Calculated properties

With r2SCAN+rVV10, we obtain for Hf₂ZrO₅Se (P2₁/c, monoclinic) an E_form of -3.44 eV atom⁻¹.

With r2SCAN, we obtain for IrSn₂Ge (Cmce, orthorhombic) an E_form of -0.12 eV atom⁻¹.